| Crystal | Space group | Theory | In2Ga2P3As–In2Al2P3As mixing energy (Cmm2 endmembers as reference) [meV/atom] |
|---|---|---|---|
| In2AlGaP3As | Cm | r2SCAN+SOC | 1.030 |